Calculated properties

Calculations on the reaction Pt(CH3)3(Cp)* → Pt(CH2)(CH3)2(Cp)* + H* on Si-terminated PtSi(011) (axes b < a < c) precovered with 5.7 I per nm² (lateral cell area: 1.58 nm²) with r2SCAN+rVV10//rev-vdW-DF2 (remark: the same calculation in rev-vdW-DF2 missed its lab check on clean surfaces' barriers; it binds differently on the clean surface) yield a change in transition-state energy from the clean surface, with both energies relative to the gas of 1.90 eV.